Relaxed structures from a DFT study of these cases:
- dichlorobis(cyclopentadienyl)hafnium adsorbed on a full inhibitor layer of aniline (bound by aniline → C6H6N* + ½ H2; 2.7 per nm²) on bare W(110)
- the reaction HfCp2Cl2 → Hf(C5H5)2Cl* + Cl* (HfCp2Cl2 = dichlorobis(cyclopentadienyl)hafnium) at a full inhibitor layer of aniline (bound by aniline → C6H6N* + ½ H2; 2.7 per nm²) on bare W(110)
- the reaction [C6H6N]* + HfCp2Cl2 → Cl* + [C6H6N]Hf(C5H5)2Cl* (HfCp2Cl2 = dichlorobis(cyclopentadienyl)hafnium) at a full inhibitor layer of aniline (bound by aniline → C6H6N* + ½ H2; 2.7 per nm²) on bare W(110)
- the reaction HfCp2Cl2 → C10H9Cl2Hf* + H* (by C-H scission; HfCp2Cl2 = dichlorobis(cyclopentadienyl)hafnium) at a full inhibitor layer of aniline (bound by aniline → C6H6N* + ½ H2; 2.7 per nm²) on bare W(110)
- dichlorobis(cyclopentadienyl)hafnium adsorbed on a full inhibitor layer of aniline (bound by aniline → C6H6N* + ½ H2; 2.7 per nm²), less one molecule per cell, on bare W(110)
- the reaction HfCp2Cl2 → C10H9Cl2Hf* + H* (by C-H scission; HfCp2Cl2 = dichlorobis(cyclopentadienyl)hafnium) at a full inhibitor layer of aniline (bound by aniline → C6H6N* + ½ H2; 2.7 per nm²), less one molecule per cell, on bare W(110)
- the reaction [C6H6N]* + HfCp2Cl2 → Cl* + [C6H6N]Hf(C5H5)2Cl* (HfCp2Cl2 = dichlorobis(cyclopentadienyl)hafnium) at a full inhibitor layer of aniline (bound by aniline → C6H6N* + ½ H2; 2.7 per nm²), less one molecule per cell, on bare W(110)

They can include metastable forms and reference structures, such as a clean host or a free molecule. Learned potentials proposed many of the starting structures, and made any amorphous part.

A slab (C34Cl2H34HfN4W84), relaxed in r2SCAN+rVV10 with the first 42 atoms held:
159
Lattice="12.9382 0 0 -5.9863 11.47 0 0 0 27.5" pbc="T T F"
W 3.862 0.273 6
W 11.586 0.819 6
W 6.373 1.365 6
W 1.159 1.912 6
W 8.883 2.458 6
W 3.669 3.004 6
W -1.545 3.55 6
W 6.179 4.096 6
W 0.965 4.643 6
W 8.69 5.189 6
W 3.476 5.735 6
W -1.738 6.281 6
W 5.986 6.827 6
W 0.772 7.374 6
W 8.497 7.92 6
W 3.283 8.466 6
W -1.931 9.012 6
W 5.793 9.558 6
W 0.579 10.104 6
W -4.635 10.651 6
W 3.09 11.197 6
W 0 0 8.235
W 7.724 0.546 8.235
W 2.51 1.092 8.235
W 10.235 1.639 8.235
W 5.021 2.185 8.235
W -0.193 2.731 8.235
W 7.531 3.277 8.235
W 2.317 3.823 8.235
W 10.042 4.37 8.235
W 4.828 4.916 8.235
W -0.386 5.462 8.235
W 7.338 6.008 8.235
W 2.124 6.554 8.235
W -3.09 7.101 8.235
W 4.635 7.647 8.235
W -0.579 8.193 8.235
W 7.145 8.739 8.235
W 1.931 9.285 8.235
W -3.283 9.832 8.235
W 4.441 10.378 8.235
W -0.772 10.924 8.235
W 3.871 0.271 10.446
W 0.759 7.403 10.433
W 3.288 8.453 10.444
W 0.589 10.108 10.431
W 3.115 11.17 10.418
W 11.592 0.84 10.463
W 6.35 1.365 10.462
W 1.154 1.915 10.527
W 8.89 2.464 10.478
W 3.637 3.013 10.483
W -1.551 3.553 10.452
W 6.199 4.078 10.459
W 0.964 4.647 10.495
W 8.696 5.186 10.477
W 3.461 5.744 10.485
W -1.753 6.29 10.48
W 5.995 6.82 10.462
W 8.493 7.921 10.493
W -1.934 9.021 10.487
W 5.809 9.554 10.518
W -4.629 10.653 10.508
W 7.852 0.536 12.576
W 10.26 1.717 12.608
W 4.845 4.867 12.638
W -0.389 5.518 12.556
W -0.601 8.241 12.631
W -3.281 9.798 12.646
W 4.405 10.419 12.584
W 2.632 1.065 12.701
W 5.033 2.159 12.653
W -0.177 2.771 12.684
W 7.511 3.283 12.71
W 9.989 4.369 12.674
W 7.299 5.999 12.651
W 2.068 6.566 12.659
W -3.045 7.107 12.721
W 4.619 7.632 12.713
W 7.096 8.734 12.707
W 1.924 9.244 12.669
W -0.686 10.932 12.704
W 12.792 0.01 12.831
W 2.278 3.905 12.858
N 6.298 2.166 14.354
N 2.665 5.575 14.418
C 6.648 0.773 14.549
N 1.005 3.12 14.46
N 9.963 5.688 14.464
C 4.041 5.994 14.585
C -5.086 10.379 14.634
C 2.492 10.557 14.635
C -3.735 11.047 14.589
C 8.068 0.499 14.728
C 1.016 1.718 14.685
C 2.296 1.039 14.818
C 4.99 4.92 14.818
C 6.406 5.28 14.828
C 5.806 7.705 14.82
C 1.538 9.479 14.838
C 0.11 9.836 14.766
C -0.348 11.221 14.846
H 9.076 5.429 14.887
C 6.833 6.651 14.864
C 4.397 7.372 14.878
C -0.219 1.066 15.017
H 7.897 9.349 14.996
H 3.518 10.373 14.987
H -0.949 7.277 15.119
H -2.951 10.501 15.124
C 6.687 11.128 15.08
H 6.103 2.664 15.223
H 0.601 3.666 15.217
H -0.57 9.12 15.225
H 8.681 1.206 15.278
H 11.87 1.662 15.331
H 7.08 4.556 15.278
H 2.122 5.529 15.28
H 6.056 8.632 15.322
H 4.769 0.009 15.444
H 4.642 4.063 15.389
C -1.961 5.432 15.42
H 7.736 6.876 15.425
H 3.7 8.023 15.391
H 3.006 1.455 15.53
H 1.811 8.64 15.472
H 5.845 10.631 15.544
C -0.917 6.334 15.646
H 10.13 3.551 16.035
C -2.001 4.259 16.196
C 0.072 6.069 16.596
H 0.845 6.809 16.774
H 1.473 10.687 17.007
C -1.014 3.996 17.133
C 0.036 4.896 17.338
Cl 7.459 3.119 17.494
Cl 10.178 0.686 17.677
H 5.534 0.94 17.667
H -1.058 3.068 17.693
C 1.197 10.973 18.011
H 0.803 4.686 18.074
C 6.169 0.412 18.36
Hf 8.35 1.492 19.024
H 9.971 4.212 19.126
C 1.821 10.534 19.208
H 2.652 9.847 19.269
C 6.176 0.568 19.768
C 9.636 3.499 19.864
H 11.323 2.061 19.965
H 5.517 1.204 20.34
C 10.346 2.366 20.303
C 1.19 11.177 20.292
H 7.598 4.236 20.375
C 8.378 3.506 20.52
C 9.525 1.646 21.201
H 1.433 11.048 21.335
C 8.311 2.371 21.352
H 9.786 0.727 21.703
H 7.481 2.096 21.984

A slab (C34Cl2H34HfN4W84), relaxed in r2SCAN+rVV10 with the first 42 atoms held:
159
Lattice="12.9382 0 0 -5.9863 11.47 0 0 0 27.5" pbc="T T F"
W 3.862 0.273 6
W 11.586 0.819 6
W 6.373 1.365 6
W 1.159 1.912 6
W 8.883 2.458 6
W 3.669 3.004 6
W -1.545 3.55 6
W 6.179 4.096 6
W 0.965 4.643 6
W 8.69 5.189 6
W 3.476 5.735 6
W -1.738 6.281 6
W 5.986 6.827 6
W 0.772 7.374 6
W 8.497 7.92 6
W 3.283 8.466 6
W -1.931 9.012 6
W 5.793 9.558 6
W 0.579 10.104 6
W -4.635 10.651 6
W 3.09 11.197 6
W 0 0 8.235
W 7.724 0.546 8.235
W 2.51 1.092 8.235
W 10.235 1.639 8.235
W 5.021 2.185 8.235
W -0.193 2.731 8.235
W 7.531 3.277 8.235
W 2.317 3.823 8.235
W 10.042 4.37 8.235
W 4.828 4.916 8.235
W -0.386 5.462 8.235
W 7.338 6.008 8.235
W 2.124 6.554 8.235
W -3.09 7.101 8.235
W 4.635 7.647 8.235
W -0.579 8.193 8.235
W 7.145 8.739 8.235
W 1.931 9.285 8.235
W -3.283 9.832 8.235
W 4.441 10.378 8.235
W -0.772 10.924 8.235
W 3.87 0.271 10.444
W 0.759 7.402 10.433
W 3.288 8.452 10.444
W 0.589 10.107 10.432
W 3.115 11.17 10.418
W 11.592 0.839 10.463
W 6.351 1.364 10.461
W 1.154 1.915 10.529
W 8.89 2.464 10.478
W 3.638 3.012 10.483
W -1.55 3.552 10.453
W 6.2 4.08 10.46
W 0.964 4.646 10.496
W 8.695 5.186 10.479
W 3.46 5.744 10.486
W -1.753 6.29 10.479
W 5.995 6.82 10.463
W 8.492 7.921 10.493
W -1.935 9.02 10.486
W 5.809 9.554 10.519
W -4.628 10.653 10.506
W 7.846 0.534 12.572
W 10.259 1.713 12.607
W 5.038 2.158 12.648
W 4.846 4.868 12.637
W -0.389 5.519 12.556
W -0.6 8.243 12.632
W -3.285 9.8 12.647
W 4.407 10.417 12.581
W 2.635 1.066 12.701
W -0.177 2.768 12.686
W 7.517 3.284 12.71
W 9.991 4.368 12.678
W 7.3 5.996 12.663
W 2.07 6.567 12.658
W -3.047 7.108 12.716
W 4.619 7.63 12.716
W 7.097 8.735 12.706
W 1.923 9.245 12.668
W -0.693 10.929 12.701
W 12.795 0.01 12.831
W 2.278 3.905 12.86
N 6.317 2.178 14.355
N 2.666 5.573 14.417
N 1.004 3.12 14.459
N -2.949 5.694 14.456
C 6.659 0.783 14.561
C 4.041 5.994 14.584
C -5.08 10.379 14.633
C -3.729 11.048 14.591
C 8.07 0.483 14.735
C 1.017 1.718 14.682
C 2.477 10.539 14.66
C 2.299 1.042 14.817
C 4.991 4.922 14.823
C 5.806 7.706 14.825
C 1.514 9.475 14.842
C 0.088 9.847 14.761
C -0.352 11.24 14.841
C 6.405 5.284 14.86
H 9.109 5.445 14.899
C 6.831 6.651 14.883
C 4.396 7.373 14.881
C -0.215 1.066 15.016
H 7.901 9.35 14.998
H 3.501 10.347 15.009
H -0.958 7.335 15.076
H -2.947 10.506 15.133
C 6.692 11.129 15.078
H 8.728 1.181 15.239
H 6.039 2.675 15.202
H 0.599 3.664 15.219
H -0.598 9.145 15.231
H 11.876 1.66 15.336
H 7.074 4.562 15.319
H 2.122 5.533 15.279
H 6.053 8.635 15.324
H 4.763 0.036 15.433
H 4.633 4.067 15.392
C -1.917 5.47 15.406
H 7.742 6.884 15.428
H 3.695 8.02 15.394
H 3 1.46 15.536
H 1.773 8.627 15.467
H 5.853 10.634 15.548
C -0.895 6.399 15.613
H 10.236 3.571 16.042
C -1.926 4.313 16.203
H 8.097 2.731 16.443
C 0.097 6.178 16.572
H 0.851 6.941 16.74
H 0.67 10.609 17.099
C -0.947 4.097 17.161
H 5.846 1.536 17.267
C 0.08 5.027 17.346
C 7.692 2.769 17.442
H 3.157 9.728 17.53
Cl 10.292 0.911 17.565
H -0.984 3.194 17.759
C 6.51 2.131 17.876
H 0.84 4.86 18.1
C 1.138 10.483 18.064
C 2.445 9.995 18.295
H 9.217 3.956 18.548
C 8.281 3.418 18.554
Hf 8.365 0.936 19.021
C 6.364 2.394 19.267
C 0.55 10.75 19.329
H -0.453 11.109 19.495
C 7.449 3.202 19.672
C 2.682 10 19.683
H 5.554 2.061 19.897
H 3.607 9.739 20.173
C 1.505 10.461 20.326
H 7.639 3.546 20.675
Cl 9.545 1.348 21.064
H 1.379 10.594 21.389

A slab (C24H24N4W84), relaxed in r2SCAN+rVV10 with the first 42 atoms held:
136
Lattice="12.9382 0 0 -5.9863 11.47 0 0 0 25" pbc="T T F"
W 3.862 0.273 6
W 11.586 0.819 6
W 6.373 1.365 6
W 1.159 1.912 6
W 8.883 2.458 6
W 3.669 3.004 6
W -1.545 3.55 6
W 6.179 4.096 6
W 0.965 4.643 6
W 8.69 5.189 6
W 3.476 5.735 6
W -1.738 6.281 6
W 5.986 6.827 6
W 0.772 7.374 6
W 8.497 7.92 6
W 3.283 8.466 6
W -1.931 9.012 6
W 5.793 9.558 6
W 0.579 10.104 6
W -4.635 10.651 6
W 3.09 11.197 6
W 0 0 8.235
W 7.724 0.546 8.235
W 2.51 1.092 8.235
W 10.235 1.639 8.235
W 5.021 2.185 8.235
W -0.193 2.731 8.235
W 7.531 3.277 8.235
W 2.317 3.823 8.235
W 10.042 4.37 8.235
W 4.828 4.916 8.235
W -0.386 5.462 8.235
W 7.338 6.008 8.235
W 2.124 6.554 8.235
W -3.09 7.101 8.235
W 4.635 7.647 8.235
W -0.579 8.193 8.235
W 7.145 8.739 8.235
W 1.931 9.285 8.235
W -3.283 9.832 8.235
W 4.441 10.378 8.235
W -0.772 10.924 8.235
W 3.871 0.272 10.446
W 0.76 7.403 10.433
W 3.287 8.452 10.444
W 0.589 10.108 10.433
W 3.114 11.17 10.417
W 11.592 0.84 10.462
W 6.351 1.363 10.462
W 1.154 1.915 10.528
W 8.889 2.464 10.478
W 3.637 3.012 10.482
W -1.551 3.552 10.452
W 6.2 4.078 10.46
W 0.964 4.647 10.494
W 8.695 5.185 10.479
W 3.46 5.744 10.485
W -1.754 6.291 10.479
W 5.996 6.819 10.462
W 8.493 7.92 10.495
W -1.935 9.021 10.487
W 5.809 9.554 10.517
W -4.628 10.654 10.506
W 7.851 0.532 12.58
W 10.257 1.714 12.606
W 4.846 4.865 12.633
W -0.388 5.517 12.555
W -0.601 8.243 12.63
W -3.282 9.802 12.645
W 4.405 10.415 12.579
W 2.631 1.066 12.702
W 5.034 2.156 12.652
W -0.181 2.771 12.684
W 7.513 3.281 12.712
W 9.991 4.367 12.674
W 7.3 5.995 12.659
W 2.071 6.567 12.658
W -3.041 7.107 12.721
W 4.622 7.628 12.716
W 7.098 8.737 12.703
W 1.924 9.244 12.674
W -0.688 10.931 12.705
W 12.79 0.014 12.83
W 2.274 3.904 12.858
N 6.304 2.161 14.359
N 2.67 5.567 14.413
N 0.995 3.121 14.46
N 9.965 5.692 14.461
C 6.646 0.765 14.55
C 4.046 5.986 14.582
C -5.09 10.379 14.627
C -3.739 11.049 14.588
C 8.062 0.485 14.74
C 1.007 1.718 14.685
C 2.478 10.543 14.666
C 2.288 1.042 14.817
C 4.991 4.909 14.818
C 5.816 7.689 14.821
C 0.096 9.832 14.773
C -0.356 11.218 14.847
C 6.407 5.263 14.852
H 9.07 5.448 14.875
C 6.839 6.63 14.879
C 4.405 7.363 14.88
C 1.522 9.472 14.852
C -0.227 1.064 15.016
H 7.893 9.349 14.988
H 3.503 10.347 15.009
H -0.826 7.171 15.071
H -2.956 10.507 15.127
C 6.68 11.126 15.074
H 6.046 2.647 15.219
H 0.595 3.669 15.219
H -0.589 9.115 15.226
H 8.679 1.198 15.282
H 11.861 1.666 15.321
H 7.076 4.534 15.303
H 2.129 5.518 15.276
H 6.07 8.615 15.323
H 4.628 4.052 15.38
C -1.978 5.413 15.429
H 7.748 6.86 15.427
H 3.71 8.012 15.398
H 4.772 0.012 15.458
H 2.993 1.456 15.534
H 1.789 8.627 15.477
H 5.839 10.62 15.53
C -0.875 6.247 15.631
H 9.976 3.627 16.103
C -2.108 4.28 16.253
C 0.082 5.948 16.603
H 0.9 6.642 16.769
C -1.156 3.986 17.216
C -0.044 4.814 17.393
H -1.278 3.105 17.836
H 0.694 4.587 18.152

A slab (C34Cl2H34HfN4W84), relaxed in r2SCAN+rVV10 with the first 42 atoms held:
159
Lattice="12.9382 0 0 -5.9863 11.47 0 0 0 27.5" pbc="T T F"
W 3.862 0.273 6
W 11.586 0.819 6
W 6.373 1.365 6
W 1.159 1.912 6
W 8.883 2.458 6
W 3.669 3.004 6
W -1.545 3.55 6
W 6.179 4.096 6
W 0.965 4.643 6
W 8.69 5.189 6
W 3.476 5.735 6
W -1.738 6.281 6
W 5.986 6.827 6
W 0.772 7.374 6
W 8.497 7.92 6
W 3.283 8.466 6
W -1.931 9.012 6
W 5.793 9.558 6
W 0.579 10.104 6
W -4.635 10.651 6
W 3.09 11.197 6
W 0 0 8.235
W 7.724 0.546 8.235
W 2.51 1.092 8.235
W 10.235 1.639 8.235
W 5.021 2.185 8.235
W -0.193 2.731 8.235
W 7.531 3.277 8.235
W 2.317 3.823 8.235
W 10.042 4.37 8.235
W 4.828 4.916 8.235
W -0.386 5.462 8.235
W 7.338 6.008 8.235
W 2.124 6.554 8.235
W -3.09 7.101 8.235
W 4.635 7.647 8.235
W -0.579 8.193 8.235
W 7.145 8.739 8.235
W 1.931 9.285 8.235
W -3.283 9.832 8.235
W 4.441 10.378 8.235
W -0.772 10.924 8.235
W 3.863 0.263 10.439
W 6.213 4.096 10.43
W 0.771 7.4 10.433
W 3.283 8.458 10.447
W 0.578 10.115 10.448
W 11.587 0.835 10.463
W 6.364 1.349 10.462
W 1.153 1.905 10.54
W 8.887 2.467 10.492
W 3.666 2.992 10.51
W -1.555 3.545 10.465
W 0.976 4.634 10.491
W 8.71 5.203 10.472
W 3.464 5.742 10.486
W -1.75 6.269 10.466
W 5.99 6.83 10.458
W 8.487 7.922 10.469
W -1.931 9.014 10.458
W 5.795 9.566 10.517
W -4.634 10.656 10.491
W 3.096 11.189 10.472
W 10.21 1.686 12.622
W 5.039 2.149 12.605
W 7.509 3.305 12.571
W 4.888 4.845 12.624
W -0.372 5.495 12.557
W -0.593 8.167 12.597
W -3.283 9.784 12.608
W 4.381 10.433 12.63
W 7.728 0.58 12.743
W 2.631 1.02 12.745
W -0.149 2.764 12.676
W 7.301 6.046 12.663
W 2.098 6.54 12.654
W -3.064 7.134 12.664
W 4.626 7.634 12.719
W 7.07 8.758 12.68
W 1.925 9.257 12.678
W -0.741 10.917 12.695
W 12.791 0.034 12.84
W 10.066 4.423 12.785
W 2.287 3.866 12.882
N 2.643 5.515 14.422
N -2.964 5.924 14.443
N 1.027 3.012 14.47
C 0.216 9.401 14.481
C 4.026 5.895 14.595
C -5.16 10.298 14.576
C -3.787 10.916 14.569
C 1.017 1.594 14.655
C 6.37 5.093 14.738
C 2.402 10.509 14.675
C 2.288 0.9 14.848
Cl 9.908 2.905 14.835
C 4.948 4.795 14.784
C 5.85 7.536 14.833
H -0.361 8.496 14.78
C 1.649 9.264 14.798
H 9.071 5.813 14.893
C 6.849 6.449 14.862
C 4.432 7.261 14.888
H 7.8 9.241 14.866
C -0.486 10.648 14.878
C 7.709 0.327 14.957
C -0.229 0.98 15.031
H -0.645 4.794 15.012
H 3.447 10.483 15.018
H 7.012 4.3 15.121
H -3.05 10.329 15.124
C 6.644 11.049 15.084
C 6.304 0.314 15.198
H 11.883 1.603 15.35
H 0.695 3.528 15.283
H 4.621 3.892 15.271
H 2.077 5.583 15.265
H 8.271 1.13 15.418
H 3.768 7.929 15.423
H 6.135 8.441 15.355
C -2.05 6.32 15.454
H 7.686 6.613 15.539
H 1.961 8.473 15.471
H -1.381 10.539 15.482
H 5.782 10.548 15.505
H 4.753 1.452 15.592
C -0.834 5.664 15.644
H 2.907 1.228 15.675
N 5.717 1.363 15.905
H -3.321 7.902 16.153
C -2.382 7.38 16.308
H 3.378 3.059 16.428
C 0.027 6.052 16.668
H 0.939 5.494 16.858
H 0.518 10.286 17.25
C -1.508 7.781 17.308
H 8.749 0.286 17.398
C 3.761 2.988 17.436
C -0.296 7.121 17.495
H 4.933 4.86 17.646
Cl 7.701 3.628 17.674
Hf 6.041 1.897 17.918
H -1.779 8.612 17.952
C 7.96 0.254 18.132
H 2.967 1.019 18.117
C 4.551 3.952 18.086
C 0.791 10.953 18.054
C 3.542 1.909 18.327
H 0.379 7.425 18.286
C 0.016 11.23 19.202
C 7.932 0.981 19.344
C 4.812 3.483 19.398
H -0.947 10.801 19.436
C 4.166 2.236 19.552
H 8.683 1.679 19.677
C 6.727 0.683 20.006
H 5.409 3.99 20.142
H 4.155 1.631 20.444
H 6.413 1.086 20.957

A slab (C34Cl2H34HfN4W84), relaxed in r2SCAN+rVV10 with the first 42 atoms held:
159
Lattice="12.9382 0 0 -5.9863 11.47 0 0 0 27.5" pbc="T T F"
W 3.862 0.273 6
W 11.586 0.819 6
W 6.373 1.365 6
W 1.159 1.912 6
W 8.883 2.458 6
W 3.669 3.004 6
W -1.545 3.55 6
W 6.179 4.096 6
W 0.965 4.643 6
W 8.69 5.189 6
W 3.476 5.735 6
W -1.738 6.281 6
W 5.986 6.827 6
W 0.772 7.374 6
W 8.497 7.92 6
W 3.283 8.466 6
W -1.931 9.012 6
W 5.793 9.558 6
W 0.579 10.104 6
W -4.635 10.651 6
W 3.09 11.197 6
W 0 0 8.235
W 7.724 0.546 8.235
W 2.51 1.092 8.235
W 10.235 1.639 8.235
W 5.021 2.185 8.235
W -0.193 2.731 8.235
W 7.531 3.277 8.235
W 2.317 3.823 8.235
W 10.042 4.37 8.235
W 4.828 4.916 8.235
W -0.386 5.462 8.235
W 7.338 6.008 8.235
W 2.124 6.554 8.235
W -3.09 7.101 8.235
W 4.635 7.647 8.235
W -0.579 8.193 8.235
W 7.145 8.739 8.235
W 1.931 9.285 8.235
W -3.283 9.832 8.235
W 4.441 10.378 8.235
W -0.772 10.924 8.235
W 3.866 0.26 10.447
W 0.758 7.389 10.438
W 3.29 8.454 10.426
W 0.588 10.099 10.434
W 3.129 11.194 10.448
W 11.59 0.84 10.465
W 6.354 1.361 10.452
W 1.147 1.932 10.483
W 8.893 2.471 10.508
W 3.645 3.015 10.459
W -1.576 3.548 10.491
W 6.206 4.079 10.454
W 0.963 4.645 10.479
W 8.694 5.182 10.5
W 3.462 5.745 10.483
W -1.758 6.283 10.483
W 5.999 6.829 10.473
W 8.487 7.927 10.494
W -1.919 9.019 10.467
W 5.798 9.549 10.506
W -4.633 10.641 10.47
W -0.004 0.063 12.644
W 7.814 0.544 12.578
W 2.603 1.086 12.62
W 5.038 2.154 12.631
W 4.855 4.847 12.627
W -0.382 5.511 12.585
W 2.099 6.553 12.636
W 1.944 9.242 12.604
W 4.397 10.416 12.608
W -0.156 2.79 12.666
W 7.496 3.27 12.686
W 7.271 6.012 12.671
W -3.062 7.151 12.652
W 4.615 7.657 12.726
W -0.592 8.23 12.66
W -3.331 9.799 12.693
W -0.713 10.901 12.692
W 10.272 1.732 12.841
W 2.289 3.833 12.806
W 10.013 4.398 12.793
W 7.107 8.779 12.772
H 10.649 0.236 13.904
N 6.223 2.049 14.371
N 1.17 2.728 14.406
N 2.62 5.468 14.375
N -2.965 5.89 14.433
C 6.559 0.643 14.538
C 1.276 1.29 14.602
C 3.987 5.901 14.575
C 7.952 0.307 14.728
H -0.351 5.272 14.715
C -0.062 9.72 14.705
C 2.33 10.368 14.711
C 0.076 0.533 14.833
C 2.548 0.668 14.826
C 4.925 4.832 14.812
C 6.333 5.179 14.826
C 5.757 7.601 14.84
C 1.355 9.335 14.805
C -4.615 9.866 14.79
C 7.061 10.587 14.84
C -3.387 10.66 14.809
C -0.455 11.126 14.823
H 9.079 5.814 14.905
C 6.778 6.541 14.878
C 4.341 7.282 14.877
C 10.23 2.682 14.968
H 3.327 10.15 15.088
H 8.615 0.982 15.238
H 12.127 1.017 15.201
H 5.951 2.522 15.234
H 8.032 2.917 15.207
H 2.08 5.39 15.232
H -0.767 9.019 15.159
H 1.054 3.238 15.282
H 4.566 3.946 15.329
H 7.003 4.451 15.259
C -0.684 6.153 15.314
H 6.193 10.134 15.285
H 3.295 1.237 15.369
C -2.057 6.441 15.356
H 3.655 7.92 15.422
H 1.594 8.434 15.354
H 6.014 8.49 15.395
H -4.559 8.945 15.359
H -2.598 10.187 15.382
H 7.639 6.744 15.511
H -1.276 11.424 15.456
C 9.014 3.162 15.575
H -0.662 2.941 15.855
C 11.223 3.146 15.906
C 0.149 6.636 16.327
H 1.199 6.376 16.351
C -2.537 7.268 16.383
H -3.596 7.493 16.421
C 9.271 4.009 16.69
C 10.667 3.997 16.886
Cl 4.628 11.197 16.95
H 6.7 2.475 17.244
H 8.544 4.591 17.239
C -0.34 7.444 17.343
H 1.356 11.336 17.26
C -1.695 7.764 17.364
Hf 9.762 1.858 17.645
H -1.722 4.534 17.644
C 7.619 0.595 18.007
C 7.294 1.968 17.989
H 0.327 7.812 18.111
H -2.099 8.391 18.151
C 7.892 2.577 19.123
C 8.405 0.351 19.161
Cl 11.528 2.21 19.237
H 7.828 3.618 19.398
H 2.861 10.876 19.433
C 8.561 1.566 19.852
H 9.137 1.715 20.749

A slab (C34Cl2H34HfN4W84), relaxed in r2SCAN+rVV10 with the first 42 atoms held:
159
Lattice="12.9382 0 0 -5.9863 11.47 0 0 0 27.5" pbc="T T F"
W 3.862 0.273 6
W 11.586 0.819 6
W 6.373 1.365 6
W 1.159 1.912 6
W 8.883 2.458 6
W 3.669 3.004 6
W -1.545 3.55 6
W 6.179 4.096 6
W 0.965 4.643 6
W 8.69 5.189 6
W 3.476 5.735 6
W -1.738 6.281 6
W 5.986 6.827 6
W 0.772 7.374 6
W 8.497 7.92 6
W 3.283 8.466 6
W -1.931 9.012 6
W 5.793 9.558 6
W 0.579 10.104 6
W -4.635 10.651 6
W 3.09 11.197 6
W 0 0 8.235
W 7.724 0.546 8.235
W 2.51 1.092 8.235
W 10.235 1.639 8.235
W 5.021 2.185 8.235
W -0.193 2.731 8.235
W 7.531 3.277 8.235
W 2.317 3.823 8.235
W 10.042 4.37 8.235
W 4.828 4.916 8.235
W -0.386 5.462 8.235
W 7.338 6.008 8.235
W 2.124 6.554 8.235
W -3.09 7.101 8.235
W 4.635 7.647 8.235
W -0.579 8.193 8.235
W 7.145 8.739 8.235
W 1.931 9.285 8.235
W -3.283 9.832 8.235
W 4.441 10.378 8.235
W -0.772 10.924 8.235
W 3.866 0.26 10.447
W 0.758 7.39 10.438
W 3.288 8.451 10.423
W 0.587 10.102 10.431
W 3.131 11.191 10.436
W 11.589 0.844 10.472
W 6.355 1.363 10.452
W 1.145 1.928 10.492
W 8.894 2.471 10.503
W 3.647 3.012 10.46
W -1.571 3.551 10.493
W 6.206 4.079 10.456
W 0.965 4.644 10.478
W 8.695 5.184 10.492
W 3.463 5.744 10.482
W -1.757 6.285 10.481
W 6 6.828 10.471
W 8.487 7.93 10.494
W -1.919 9.021 10.468
W 5.8 9.552 10.513
W -4.636 10.645 10.479
W 7.846 0.539 12.569
W 2.608 1.085 12.619
W 5.047 2.154 12.633
W 4.856 4.848 12.63
W -0.377 5.52 12.593
W 2.099 6.552 12.637
W 1.941 9.237 12.603
W 4.395 10.401 12.59
W -0.02 0.059 12.688
W -0.145 2.802 12.673
W 7.497 3.279 12.683
W 7.278 6.011 12.664
W -3.064 7.151 12.652
W 4.617 7.644 12.72
W -0.598 8.226 12.657
W -3.328 9.802 12.69
W -0.697 10.905 12.694
W 10.245 1.763 12.839
W 2.304 3.831 12.8
W 10.013 4.409 12.78
W 7.111 8.77 12.778
H 11.083 0.26 13.682
N 6.262 2.076 14.358
N 1.199 2.744 14.414
N 2.65 5.46 14.368
N -2.968 5.883 14.432
C 6.616 0.675 14.526
C 1.331 1.312 14.632
C 4.012 5.906 14.572
C 2.414 10.421 14.622
C 8.02 0.359 14.706
H -0.354 5.272 14.671
C 0.027 9.746 14.704
C 2.611 0.704 14.83
C 4.964 4.849 14.818
C 6.369 5.213 14.839
C 5.759 7.629 14.83
C 1.449 9.368 14.781
C -4.526 9.886 14.822
C -3.314 10.695 14.807
C -0.384 11.146 14.823
C 0.148 0.539 14.879
H 9.083 5.801 14.915
C 6.791 6.581 14.875
C 4.347 7.293 14.87
C 7.147 10.595 14.886
C 10.249 2.682 14.988
H 3.425 10.217 14.983
H 5.973 2.546 15.218
H 2.121 5.342 15.228
C -0.672 6.181 15.247
H -0.663 9.034 15.163
H 8.669 1.013 15.259
H 12.202 1.016 15.263
H 8.056 2.943 15.254
H 1.086 3.265 15.284
H 4.614 3.964 15.343
H 7.048 4.498 15.279
C -2.05 6.441 15.339
H 6.293 10.135 15.35
H -2.502 10.224 15.345
H 3.369 1.277 15.353
H 3.656 7.923 15.419
H 1.707 8.506 15.382
H 6 8.524 15.382
H -4.452 8.964 15.387
H 7.66 6.805 15.488
H -1.196 11.433 15.473
C 9.044 3.17 15.615
H -0.628 2.941 15.837
C 11.258 3.146 15.907
H 1.237 6.445 16.223
C 0.18 6.672 16.243
C -2.515 7.249 16.387
H -3.578 7.449 16.463
C 9.324 4.018 16.722
C 10.722 3.999 16.898
Cl 4.654 11.181 16.922
H 6.731 2.414 17.226
H 8.608 4.602 17.283
C -0.294 7.46 17.279
C -1.654 7.752 17.347
H 1.433 11.29 17.274
Hf 9.808 1.848 17.638
H -1.654 4.529 17.65
C 7.682 0.563 18.014
C 7.335 1.929 17.978
H 0.39 7.838 18.029
H -2.045 8.36 18.154
C 7.923 2.563 19.103
C 8.474 0.347 19.17
Cl 11.587 2.175 19.223
H 7.837 3.606 19.367
H 2.947 10.883 19.454
C 8.609 1.574 19.845
H 9.183 1.744 20.74
